Simulation summary

HISS gives cubic Au5Y in No. 216 a density of states within about 0.4 eV of the Fermi level of 0.432 states/eV per atom.

r2SCAN gives cubic FeCaSrBaO6 in No. 216 a density of states within about 0.4 eV of the Fermi level of 0.357 states/eV per atom, a spin polarisation near the Fermi level of -87.10 % and a largest spin moment on one atom of 2.395 μB.